Relaxed structures from a DFT study of interstitial O near the interface of Hf0.5Zr0.5O2/SiO2 on Si(001)

They can include metastable forms and reference structures, such as a clean host or a free molecule. Learned potentials proposed many of the starting structures, and made any amorphous part.

A periodic cell (H4Hf17O131Si122Zr16, charge +1, net moment 1 μB), relaxed in r2SCAN:
290
Lattice="10.8885 0 0 0 10.8885 0 1.0861 -0.355 38.0228" pbc="T T T"
Si 2.088 6.992 0.303
O 8.402 8.159 0.325
Si 9.541 9.307 0.261
Si 1.67 1.738 0.369
O 2.941 2.737 0.436
Si 4.073 3.891 0.386
Si 7.303 6.958 0.403
Si 4.171 9.38 0.383
Si 7.567 1.841 0.517
Si 9.266 3.593 0.562
Si 2.9 0.038 1.621
Si 0.326 8.124 1.59
Si 5.705 8.17 1.708
Si 8.512 0.05 1.757
Si 5.755 2.78 1.768
Si 8.382 5.378 1.794
Si 0.139 2.739 1.853
Si 3.034 5.483 1.863
Si 4.319 1.361 3.001
Si 9.836 6.785 3.004
Si 1.603 9.531 3.015
Si 7.074 9.555 3.035
Si 1.572 4.126 3.105
Si 9.824 1.309 3.224
Si 7.015 4.125 3.204
Si 4.405 6.842 3.157
Si 5.685 0.013 4.418
Si 2.972 2.723 4.421
Si 2.973 8.212 4.444
Si 8.45 8.163 4.394
Si 8.414 2.72 4.506
Si 0.24 5.479 4.489
Si 0.305 10.832 4.514
Si 5.696 5.477 4.569
Si 1.642 1.366 5.824
Si 7.029 1.36 5.81
Si 4.298 4.083 5.823
Si 9.779 4.097 5.842
Si 1.617 6.841 5.804
Si 7.102 6.844 5.839
Si 9.782 9.496 5.814
Si 4.338 9.556 5.817
Si 2.991 0.023 7.212
Si 8.409 -0.008 7.152
Si 0.262 2.724 7.189
Si 5.678 2.729 7.174
Si 2.955 5.468 7.173
Si 8.426 5.457 7.217
Si 0.247 8.156 7.196
Si 5.709 8.193 7.19
Si 9.755 1.358 8.517
Si 1.607 4.115 8.536
Si 7.033 4.083 8.538
Si 4.335 6.808 8.53
Si 1.606 9.528 8.534
Si 7.071 9.549 8.547
Si 4.351 1.389 8.564
Si 9.783 6.814 8.576
Si 5.729 0.031 9.914
Si 11.092 -0.024 9.881
Si 8.381 2.704 9.901
Si 2.993 2.787 9.897
Si 5.682 5.443 9.915
Si 11.135 5.445 9.929
Si 2.985 8.18 9.901
Si 8.406 8.177 9.931
Si 1.596 1.377 11.122
Si 9.717 4.087 11.234
Si 4.386 9.538 11.232
Si 7.057 1.361 11.333
Si 4.351 4.107 11.328
Si 1.618 6.824 11.256
Si 7.022 6.817 11.269
Si 9.739 9.537 11.315
Si 2.998 0.084 12.472
Si 11.091 2.657 12.499
Si 8.37 5.453 12.641
Si 11.138 8.166 12.635
Si 8.355 -0.042 12.75
Si 5.709 2.729 12.722
Si 2.991 5.52 12.659
Si 5.709 8.19 12.683
Si 1.553 4.056 13.759
Si 1.698 9.593 13.793
Si 4.311 1.313 13.993
Si 9.807 1.319 13.971
Si 9.762 6.808 13.981
Si 7.038 4.12 14.087
Si 4.268 6.941 14.081
Si 7.022 9.487 14.202
Si 2.646 2.533 15.134
Si 0.579 0.172 15.242
Si 10.974 5.19 15.158
Si 8.75 2.953 15.286
Si 3.303 8.788 15.313
Si 5.134 10.418 15.322
Si 5.855 5.777 15.384
Si 8.269 7.851 15.515
O 1.585 1.391 15.613
O 9.88 4.071 15.698
O 7.083 6.768 15.779
H 0.894 5.825 16.215
O 3.055 3.345 16.455
O 8.187 2.172 16.583
O 11.232 10.234 16.614
H 5.434 -0.036 16.713
O 5.057 5.462 16.746
O 2.512 8.658 16.749
O 8.95 8.139 16.958
Si 1.308 9.364 17.636
O 6.476 3.629 17.794
O 10.015 5.93 17.943
Si 2.571 3.397 18.022
Si 7.824 2.764 18.077
O 1.047 4 18.066
Si 5.3 4.688 18.162
Si 9.789 7.513 18.236
O 11.245 8.227 18.254
O 9.208 3.51 18.51
O 2.646 1.907 18.596
O 3.818 4.229 18.662
Si 10.487 4.534 18.676
O 1.99 10.283 18.75
O 7.319 1.605 19.038
O 5.95 5.619 19.286
Si 2.061 0.788 19.615
O 8.972 7.773 19.609
O 11.431 1.276 19.916
O 6.587 10.141 20.012
O 10.741 4.839 20.212
Si 7.463 0.602 20.311
O 9.073 0.342 20.371
Si 6.381 5.286 20.832
O 2.933 0.633 20.937
O 7.827 4.618 21.044
Si 10.324 1.08 21.067
Si 9.191 8.083 21.211
O 5.27 4.246 21.428
Hf 5.948 8.895 21.407
O 6.379 6.778 21.469
O 10.408 9.025 21.455
O 3.231 5.819 21.646
O 7.058 1.245 21.713
O 4.083 8.297 21.78
O 9.994 2.487 21.862
Zr 9.718 4.54 21.858
O 7.876 8.692 22.041
O 9.327 6.683 22.06
O 2.863 3.191 22.182
Si 3.875 4.437 22.202
O 1.508 7.727 22.156
O 10.908 0.322 22.368
Si 2.989 7.251 22.353
O 5.287 10.396 22.633
Hf 3.178 1.11 22.876
Zr 11.534 9.272 23.124
O 11.304 4.86 23.151
O 2.524 10.02 23.311
Zr 7.598 6.76 23.354
Hf 6.529 0.919 23.624
O 4.895 2.062 23.645
O 1.551 1.862 23.724
O 6.454 5.138 23.749
O 3.807 4.704 23.843
O 8.853 4.934 23.915
Hf 10.398 1.589 23.991
O 8.379 2.028 24.005
O 3.329 7.295 24.03
O 5.85 7.742 23.976
Hf 1.849 3.866 24.193
Zr 4.365 9.303 24.202
O 11.464 7.86 24.689
O 10.604 -0.223 24.766
Zr 10.421 6.045 24.8
O 8.752 7.513 24.818
Hf 5.017 6.025 24.942
O 6.228 10.186 24.93
Zr 7.478 3.682 24.979
O 3.698 0.397 25.096
O 10.966 3.152 25.265
O 1.395 5.513 25.502
O 6.556 1.73 25.602
O 5.579 4.124 25.819
Zr 4.551 2.29 25.94
O 2.683 3.049 25.905
Hf 2.123 7.361 26.042
O 3.683 8.803 26.099
O 6.694 6.322 26.266
O 3.765 6.092 26.509
O 8.608 9.749 26.557
O 9.769 6.02 26.668
Hf 8.287 7.606 26.831
Hf 10.488 10.483 26.819
Zr 6.773 10.595 26.834
O 1.435 0.821 26.875
O 7.983 3.79 26.876
O 1.212 9.136 26.921
O 9.9 1.521 27.036
Zr 2.963 10.479 27.019
Hf 0.873 2.75 27.176
O 4.753 0.724 27.381
O 6.563 8.737 27.671
Zr 6.44 4.904 27.811
O 4.915 3.388 28.077
O 1.86 6.903 28.09
O 7.314 1.107 28.196
O 9.884 7.912 28.154
O 2.217 3.748 28.336
O 10.344 3.963 28.266
Hf 8.843 2.535 28.42
Zr 3.256 5.487 28.489
O 7.917 6.209 28.563
Hf 9.852 5.872 28.863
O 5.169 6.295 28.876
O 10.537 10.353 28.88
O 2.692 9.735 28.983
Zr 11.629 8.531 29.073
Zr 5.594 1.797 29.162
O 11.697 1.868 29.353
O 7.223 3.508 29.366
Hf 5.848 8.172 29.499
O 5.48 10.393 29.674
O 3.654 1.45 29.802
Hf 2.267 2.9 30.23
O 11.007 6.903 30.214
O 9.177 1.894 30.294
O 2.968 4.996 30.377
Zr 10.752 0.491 30.649
Hf 3.717 10.352 30.57
O 7.297 8.012 30.707
O 9.401 4.703 30.859
O 4.432 8.431 30.914
O 11.564 9.353 30.963
O 5.747 2.477 31.12
Zr 7.765 3.281 31.432
O 0.971 3.777 31.574
O 1.74 0.892 31.681
Si 10.51 4.538 32.026
O 3.373 3.21 32.134
O 9.706 0.047 32.344
O 6.852 4.788 32.288
O 2.3 7.211 32.268
Hf 11.077 7.86 32.253
Si 7.574 8.273 32.289
O 4.206 0.821 32.395
Si 4.732 2.386 32.392
Zr 2.541 5.19 32.464
O 9.096 7.852 32.525
O 7.696 1.69 32.599
O 7.299 9.85 32.602
O 11.132 5.836 32.734
O 4.527 5.919 32.74
O 2.995 9.725 32.686
Si 2.674 0.398 32.93
Hf 4.048 7.883 32.933
Si 8.249 0.238 33.01
O 6.329 7.467 33.104
O 9.856 3.578 33.201
Si 6.24 5.713 33.487
O 5.377 2.696 33.773
O 11.335 8.792 34.038
O 7.746 5.892 34.336
O 2.34 0.945 34.381
O 2.364 5.269 34.463
O 8.134 0.264 34.654
Si 10.259 3.501 34.801
O 5.546 4.931 34.761
O 3.586 7.594 34.888
O 11.786 2.978 35.12
Si 5.317 3.399 35.305
Si 2.282 2.162 35.461
O 9.22 2.493 35.489
O 9.989 4.958 35.455
Si 8.798 6.083 35.478
Si 2.576 6.478 35.48
O 9.511 7.537 35.495
Si 10.968 8.242 35.478
Si 7.94 1.514 35.647
O 3.679 2.937 35.579
O 6.562 2.314 35.78
O 1.187 7.182 35.983
O 10.937 9.346 36.754
O 2.096 1.366 36.921
O 5.462 4.068 36.982
O 2.988 5.83 36.966
O 8.068 5.994 36.982
O 8.176 0.844 37.147
H 5.884 9.6 37.193
H 10.928 3.698 37.312
O 4.162 7.88 38.013

A periodic cell (H4Hf17O131Si122Zr16, charge -1, net moment 1 μB), relaxed in r2SCAN:
290
Lattice="10.8885 0 0 0 10.8885 0 1.0861 -0.355 38.0228" pbc="T T T"
O 3.054 8.182 0.011
O 8.364 8.104 0.279
Si 9.532 9.232 0.313
Si 1.585 1.668 0.397
O 2.868 2.647 0.438
Si 2.06 6.942 0.35
Si 7.224 6.949 0.415
Si 4.125 9.339 0.435
Si 4.046 3.763 0.472
Si 7.562 1.732 0.55
Si 9.203 3.532 0.604
Si 0.29 8.05 1.591
Si 2.825 10.87 1.639
Si 5.662 8.137 1.746
Si 5.727 2.662 1.755
Si 8.3 5.338 1.771
Si 3.019 5.407 1.842
Si 8.509 10.859 1.776
Si 0.091 2.692 1.872
Si 4.278 1.283 3.022
Si 9.783 6.719 3.005
Si 1.555 9.458 3.035
Si 1.541 4.08 3.114
Si 7.048 9.508 3.068
Si 9.794 1.251 3.247
Si 6.965 4.049 3.188
Si 4.364 6.774 3.167
Si 2.939 2.671 4.418
Si 2.939 8.147 4.448
Si 8.421 8.104 4.4
Si 5.644 10.839 4.435
Si 8.375 2.668 4.503
Si 0.199 5.422 4.485
Si 0.276 10.775 4.529
Si 5.664 5.411 4.562
Si 1.618 1.313 5.831
Si 6.991 1.312 5.816
Si 4.263 4.029 5.828
Si 9.745 4.042 5.844
Si 1.575 6.785 5.808
Si 7.071 6.781 5.839
Si 9.747 9.442 5.825
Si 4.304 9.49 5.828
Si 8.376 -0.053 7.152
Si 2.966 -0.028 7.215
Si 0.234 2.674 7.186
Si 5.646 2.682 7.177
Si 2.921 5.418 7.171
Si 8.4 5.405 7.219
Si 0.218 8.107 7.201
Si 5.682 8.133 7.19
Si 9.727 1.311 8.519
Si 7.005 4.035 8.542
Si 1.578 4.068 8.54
Si 4.303 6.758 8.533
Si 1.579 9.48 8.54
Si 7.043 9.501 8.549
Si 4.325 1.342 8.571
Si 9.756 6.766 8.583
Si 11.069 -0.066 9.877
Si 5.708 -0.013 9.912
Si 2.969 2.744 9.894
Si 8.359 2.663 9.895
Si 5.656 5.4 9.91
Si 11.11 5.4 9.931
Si 2.963 8.136 9.898
Si 8.383 8.137 9.93
Si 1.57 1.339 11.123
Si 9.692 4.043 11.24
Si 4.361 9.501 11.235
Si 7.039 1.322 11.333
Si 4.329 4.067 11.328
Si 1.597 6.783 11.261
Si 6.997 6.775 11.267
Si 9.72 9.499 11.317
Si 2.977 0.047 12.455
Si 11.069 2.618 12.485
Si 8.345 5.418 12.624
Si 11.126 8.137 12.628
Si 8.343 -0.07 12.744
Si 5.694 2.695 12.712
Si 2.977 5.485 12.653
Si 5.687 8.154 12.668
Si 1.539 4.012 13.752
Si 1.676 9.574 13.803
Si 4.291 1.28 13.979
Si 9.79 1.294 13.984
Si 9.741 6.779 13.968
Si 7.019 4.09 14.091
Si 4.259 6.905 14.086
Si 7.009 9.451 14.19
Si 2.639 2.497 15.114
Si 10.952 5.157 15.119
Si 0.567 0.158 15.223
Si 8.736 2.936 15.256
Si 3.291 8.757 15.286
Si 5.113 10.375 15.291
Si 5.849 5.754 15.355
Si 8.253 7.823 15.49
O 1.579 1.369 15.636
O 9.862 4.054 15.711
O 7.076 6.738 15.798
H 0.869 5.797 16.18
O 3.068 3.315 16.442
O 8.193 2.166 16.584
O 11.221 10.237 16.623
H 5.402 -0.078 16.687
O 5.059 5.442 16.738
O 2.517 8.659 16.752
O 8.942 8.119 16.946
Si 1.308 9.365 17.616
O 6.497 3.634 17.83
Si 2.589 3.381 17.997
O 10.023 5.926 17.962
Si 7.846 2.762 18.062
O 1.066 3.989 18.071
Si 5.306 4.687 18.148
Si 9.793 7.515 18.213
O 11.246 8.229 18.253
O 9.228 3.499 18.53
O 2.664 1.899 18.601
O 3.831 4.213 18.659
Si 10.507 4.526 18.661
O 1.978 10.273 18.764
O 7.349 1.605 19.039
O 5.94 5.627 19.287
Si 2.066 0.783 19.605
O 8.988 7.783 19.607
O 11.443 1.292 19.923
O 6.606 10.155 20.024
O 10.763 4.828 20.208
Si 7.481 0.62 20.314
O 9.088 0.349 20.405
Si 6.388 5.3 20.82
O 2.931 0.643 20.944
Si 10.344 1.097 21.074
O 7.839 4.646 21.056
Si 9.21 8.095 21.2
O 5.287 4.26 21.44
Hf 5.969 8.906 21.403
O 6.385 6.791 21.467
O 10.418 9.045 21.467
O 7.067 1.269 21.713
O 3.25 5.84 21.654
Zr 9.741 4.557 21.842
O 4.1 8.321 21.805
O 10.012 2.501 21.88
O 7.893 8.696 22.039
O 9.354 6.698 22.061
O 2.876 3.215 22.193
Si 3.892 4.457 22.208
O 1.524 7.748 22.161
O 10.939 0.346 22.377
Si 3.004 7.271 22.362
O 5.308 10.41 22.631
Hf 3.195 1.132 22.872
Zr 0.66 9.297 23.124
O 11.323 4.871 23.157
Zr 7.617 6.769 23.344
O 2.542 10.041 23.324
Hf 6.542 0.939 23.62
O 4.913 2.082 23.636
O 1.576 1.882 23.74
O 3.826 4.728 23.85
O 6.467 5.156 23.751
O 8.869 4.949 23.918
Hf 10.422 1.618 23.998
O 8.398 2.044 24.01
O 3.34 7.315 24.04
O 5.868 7.754 23.981
Hf 1.871 3.886 24.204
Zr 4.384 9.32 24.197
O 11.474 7.88 24.686
O 10.621 -0.199 24.764
Zr 10.437 6.062 24.797
O 8.76 7.52 24.821
O 6.25 10.2 24.924
Zr 7.488 3.7 24.968
Hf 5.038 6.046 24.952
O 3.724 0.421 25.103
O 10.997 3.177 25.28
O 1.416 5.54 25.502
O 6.569 1.75 25.599
O 5.595 4.147 25.823
O 2.71 3.079 25.926
Zr 4.582 2.307 25.976
Hf 2.135 7.391 26.038
O 3.702 8.823 26.099
O 6.716 6.334 26.274
O 3.779 6.119 26.515
O 8.631 9.757 26.556
O 9.808 6.048 26.672
Hf 8.305 7.616 26.84
Hf 10.506 10.504 26.818
Zr 6.786 10.594 26.83
O 1.46 0.852 26.88
O 8.01 3.806 26.859
O 1.227 9.162 26.909
O 9.935 1.548 27.025
Zr 2.982 10.502 27.016
Hf 0.919 2.783 27.198
O 4.789 0.713 27.387
O 6.574 8.746 27.666
Zr 6.462 4.91 27.818
O 4.975 3.348 28.063
O 1.876 6.953 28.097
O 7.357 1.104 28.184
O 9.9 7.938 28.167
O 10.369 3.983 28.263
Hf 8.86 2.557 28.384
O 2.255 3.817 28.36
Zr 3.278 5.558 28.503
O 7.962 6.197 28.563
Hf 9.896 5.899 28.87
O 5.21 6.309 28.859
O 10.565 10.395 28.869
O 2.667 9.802 28.98
Zr 11.636 8.574 29.088
Zr 5.655 1.777 29.195
O 0.88 1.937 29.365
O 7.251 3.521 29.359
Hf 5.826 8.218 29.511
O 5.478 10.404 29.674
O 3.715 1.492 29.797
O 11.042 6.942 30.225
O 9.205 1.902 30.265
Hf 2.372 2.952 30.256
O 3.115 5.031 30.395
Zr 10.827 0.565 30.637
Hf 3.704 10.364 30.584
O 7.296 8.073 30.68
O 9.488 4.741 30.861
O 4.36 8.441 30.87
O 11.556 9.408 30.978
O 5.884 2.373 31.18
Zr 7.881 3.303 31.419
O 1.834 0.939 31.608
O 1.087 3.889 31.589
Si 10.594 4.602 32.043
O 3.537 3.268 32.126
O 7.697 10.264 32.099
Si 7.59 8.641 32.193
O 2.42 7.229 32.302
Hf 11.073 7.931 32.295
O 4.207 0.796 32.377
Si 4.816 2.329 32.423
O 6.927 4.689 32.407
O 10.053 0.405 32.505
Zr 2.614 5.284 32.471
O 9.085 8.068 32.496
O 2.958 9.749 32.711
O 7.918 1.916 32.763
O 11.162 5.917 32.762
Si 2.664 0.429 32.928
O 4.819 6.086 32.906
Si 8.516 0.446 32.993
Hf 4.211 8.047 33.05
O 6.227 8.392 33.065
O 9.946 3.62 33.178
Si 6.196 5.457 33.617
O 5.386 2.463 33.862
O 11.329 8.818 34.072
O 2.226 1.003 34.335
O 7.457 6.258 34.342
O 2.507 5.257 34.446
O 8.215 0.179 34.589
Si 10.183 3.521 34.809
O 5.618 4.638 34.85
O 3.578 7.633 34.929
O 11.726 3.053 35.189
O 9.155 2.463 35.425
Si 5.31 3.137 35.426
O 9.701 4.974 35.359
O 9.453 7.569 35.443
Si 2.193 2.149 35.505
Si 8.613 6.195 35.462
Si 2.589 6.475 35.492
Si 10.94 8.215 35.495
O 3.637 2.83 35.608
Si 7.976 1.37 35.664
O 6.53 2.026 35.867
O 1.117 7.065 35.877
O 10.964 9.261 36.793
O 2 1.317 36.93
O 5.469 3.843 37.032
O 2.965 5.83 36.968
O 7.914 6.083 36.956
O 8.326 0.712 37.129
H 10.834 3.601 37.325
H 5.848 9.565 37.251

A periodic cell (H4Hf17O131Si122Zr16, charge -2), relaxed in r2SCAN:
290
Lattice="10.8885 0 0 0 10.8885 0 1.0861 -0.355 38.0228" pbc="T T T"
O 3.05 8.187 0.003
O 8.36 8.11 0.251
Si 9.532 9.237 0.333
Si 1.585 1.673 0.405
O 2.875 2.64 0.397
Si 2.051 6.952 0.379
Si 7.221 6.959 0.425
Si 4.052 3.764 0.482
Si 4.117 9.341 0.452
Si 7.559 1.728 0.574
Si 9.194 3.53 0.622
Si 2.814 -0.014 1.638
Si 0.284 8.056 1.576
Si 5.72 2.666 1.731
Si 5.659 8.14 1.748
Si 8.292 5.346 1.768
Si 3.028 5.403 1.819
Si 8.515 10.859 1.768
Si 0.097 2.697 1.868
Si 4.279 1.288 3.02
Si 9.78 6.726 3.007
Si 1.549 9.458 3.034
Si 1.544 4.093 3.114
Si 7.047 9.516 3.072
Si 9.797 1.254 3.244
Si 6.957 4.047 3.18
Si 4.359 6.771 3.164
Si 2.938 2.679 4.402
Si 2.937 8.146 4.434
Si 8.417 8.11 4.39
Si 5.635 10.842 4.426
Si 8.371 2.671 4.487
Si 0.198 5.426 4.474
Si 0.275 10.78 4.522
Si 5.663 5.414 4.552
Si 1.621 1.319 5.822
Si 6.987 1.316 5.807
Si 4.26 4.032 5.821
Si 9.742 4.044 5.834
Si 1.571 6.79 5.803
Si 7.07 6.784 5.832
Si 9.744 9.448 5.821
Si 4.3 9.489 5.821
Si 8.372 -0.048 7.14
Si 2.965 -0.025 7.203
Si 0.232 2.678 7.172
Si 5.644 2.686 7.165
Si 2.918 5.423 7.16
Si 8.399 5.407 7.207
Si 0.216 8.112 7.19
Si 5.678 8.135 7.179
Si 9.725 1.315 8.509
Si 7.002 4.04 8.533
Si 1.575 4.072 8.53
Si 4.3 6.76 8.525
Si 1.577 9.485 8.531
Si 7.039 9.505 8.539
Si 4.324 1.345 8.562
Si 9.754 6.769 8.574
Si 11.066 -0.061 9.866
Si 5.705 -0.009 9.902
Si 2.966 2.748 9.882
Si 8.357 2.667 9.883
Si 5.654 5.404 9.899
Si 11.108 5.404 9.921
Si 2.96 8.14 9.887
Si 8.38 8.141 9.918
Si 1.568 1.344 11.114
Si 9.69 4.046 11.231
Si 4.357 9.506 11.227
Si 7.037 1.327 11.324
Si 4.327 4.071 11.318
Si 1.595 6.787 11.253
Si 6.994 6.78 11.257
Si 9.718 9.503 11.308
Si 2.974 0.052 12.445
Si 11.067 2.623 12.475
Si 8.343 5.424 12.612
Si 2.975 5.489 12.645
Si 11.124 8.142 12.618
Si 8.342 -0.065 12.734
Si 5.691 2.699 12.701
Si 5.684 8.158 12.657
Si 1.537 4.016 13.746
Si 1.673 9.58 13.798
Si 4.289 1.286 13.97
Si 9.788 1.3 13.977
Si 9.738 6.784 13.96
Si 7.017 4.096 14.082
Si 4.258 6.909 14.08
Si 7.006 9.456 14.181
Si 2.638 2.5 15.105
Si 10.948 5.161 15.107
Si 0.566 0.166 15.214
Si 8.734 2.944 15.245
Si 5.85 5.761 15.344
Si 3.289 8.762 15.277
Si 5.109 10.379 15.281
Si 8.25 7.828 15.48
O 1.579 1.374 15.64
O 9.858 4.061 15.714
O 7.074 6.744 15.803
H 0.86 5.8 16.174
O 3.068 3.316 16.439
O 8.192 2.176 16.581
O 11.219 10.249 16.622
H 5.395 -0.076 16.679
O 5.063 5.445 16.733
O 2.517 8.669 16.751
O 8.938 8.125 16.943
Si 1.307 9.375 17.607
O 6.495 3.637 17.843
Si 2.59 3.387 17.99
O 10.022 5.936 17.969
Si 7.847 2.768 18.057
O 1.066 3.995 18.075
Si 5.304 4.694 18.142
Si 9.792 7.527 18.205
O 11.244 8.241 18.253
O 9.226 3.507 18.535
O 2.664 1.91 18.608
O 3.829 4.221 18.656
Si 10.506 4.533 18.657
O 1.973 10.28 18.764
O 7.356 1.61 19.039
O 5.935 5.636 19.286
Si 2.063 0.79 19.603
O 8.989 7.794 19.606
O 11.44 1.3 19.926
O 6.604 10.163 20.029
O 10.761 4.831 20.208
Si 7.481 0.629 20.314
O 9.086 0.354 20.416
Si 6.383 5.308 20.817
O 2.925 0.65 20.947
Si 10.343 1.105 21.078
O 7.835 4.656 21.061
Si 9.209 8.102 21.198
O 5.283 4.27 21.442
Hf 5.966 8.913 21.405
O 6.38 6.799 21.467
O 10.414 9.054 21.476
O 7.062 1.279 21.713
O 3.244 5.849 21.657
Zr 9.74 4.565 21.839
O 4.096 8.328 21.797
O 10.01 2.509 21.885
O 7.891 8.701 22.039
O 9.353 6.706 22.061
O 2.873 3.224 22.196
Si 3.889 4.467 22.21
O 1.522 7.758 22.164
O 10.941 0.356 22.381
Si 3.002 7.281 22.362
O 5.305 10.418 22.633
Hf 3.193 1.141 22.873
Zr 11.546 9.306 23.129
O 11.319 4.877 23.159
Zr 7.615 6.775 23.343
O 2.542 10.049 23.328
Hf 6.537 0.949 23.619
O 4.911 2.092 23.633
O 1.575 1.89 23.744
O 6.463 5.164 23.753
O 3.823 4.739 23.852
O 8.866 4.957 23.919
Hf 10.42 1.627 24.004
O 8.395 2.051 24.012
O 3.34 7.327 24.039
O 5.866 7.764 23.98
Hf 1.869 3.894 24.208
Zr 4.383 9.333 24.204
O 11.47 7.89 24.688
O 10.618 -0.191 24.768
Zr 10.434 6.071 24.797
O 8.755 7.528 24.821
O 6.251 10.21 24.924
Zr 7.485 3.709 24.969
Hf 5.035 6.057 24.955
O 3.726 0.43 25.106
O 10.997 3.185 25.283
O 1.413 5.551 25.502
O 6.565 1.76 25.598
O 5.592 4.157 25.824
O 2.71 3.087 25.927
Zr 4.581 2.317 25.988
Hf 2.133 7.4 26.041
O 3.7 8.831 26.103
O 6.713 6.343 26.274
O 3.776 6.129 26.515
O 8.629 9.764 26.557
O 9.806 6.059 26.671
Hf 8.303 7.624 26.843
Hf 10.504 10.513 26.825
Zr 6.784 10.603 26.833
O 1.46 0.86 26.879
O 8.009 3.815 26.858
O 1.224 9.171 26.91
O 9.933 1.557 27.027
Zr 2.979 10.509 27.025
Hf 0.92 2.791 27.207
O 4.791 0.713 27.39
O 6.569 8.756 27.666
Zr 6.46 4.915 27.822
O 4.98 3.344 28.058
O 1.876 6.967 28.096
O 7.359 1.112 28.184
O 9.896 7.947 28.169
O 10.368 3.994 28.261
Hf 8.859 2.566 28.39
O 2.259 3.828 28.359
Zr 3.275 5.573 28.512
O 7.959 6.208 28.561
Hf 9.893 5.908 28.877
O 5.21 6.316 28.858
O 10.563 10.405 28.871
O 2.662 9.814 28.984
Zr 11.631 8.582 29.095
Zr 5.656 1.778 29.206
O 0.881 1.949 29.36
O 7.253 3.533 29.36
Hf 5.822 8.229 29.516
O 5.479 10.417 29.684
O 3.713 1.501 29.793
O 11.046 6.947 30.219
O 9.209 1.912 30.264
Hf 2.371 2.964 30.261
O 3.109 5.043 30.397
Zr 10.827 0.576 30.644
Hf 3.7 10.374 30.594
O 7.295 8.083 30.679
O 9.49 4.755 30.853
O 4.351 8.449 30.862
O 11.548 9.416 30.983
O 5.878 2.388 31.18
Zr 7.88 3.319 31.43
O 1.835 0.948 31.603
O 1.082 3.894 31.59
Si 10.591 4.612 32.042
O 3.534 3.279 32.122
O 7.706 10.27 32.098
Si 7.591 8.648 32.196
O 2.418 7.24 32.306
Hf 11.077 7.945 32.317
O 4.203 0.811 32.378
Si 4.815 2.344 32.432
O 6.922 4.706 32.403
O 10.052 0.421 32.505
Zr 2.611 5.293 32.49
O 9.086 8.07 32.489
O 2.957 9.762 32.701
O 7.911 1.918 32.751
O 11.166 5.927 32.757
Si 2.66 0.442 32.933
O 4.817 6.099 32.904
Si 8.515 0.454 33.001
Hf 4.207 8.054 33.063
O 6.223 8.406 33.059
O 9.929 3.636 33.169
Si 6.193 5.467 33.625
O 5.392 2.481 33.863
O 11.317 8.842 34.078
O 2.21 1.008 34.334
O 7.452 6.27 34.34
O 2.51 5.277 34.452
O 8.211 0.189 34.59
Si 10.173 3.533 34.81
O 5.609 4.646 34.847
O 3.572 7.645 34.928
O 11.717 3.061 35.171
O 9.695 4.989 35.347
O 9.138 2.475 35.404
Si 5.303 3.149 35.448
O 9.444 7.584 35.425
Si 2.181 2.154 35.515
Si 8.605 6.209 35.472
Si 2.583 6.49 35.513
Si 10.928 8.236 35.51
O 3.624 2.839 35.583
Si 7.971 1.376 35.68
O 6.521 2.023 35.864
O 1.104 7.075 35.855
O 10.959 9.272 36.8
O 1.99 1.325 36.93
O 5.452 3.848 37.028
O 2.95 5.85 36.979
O 7.908 6.094 36.957
O 8.338 0.724 37.132
H 10.807 3.584 37.329
H 5.846 9.571 37.269
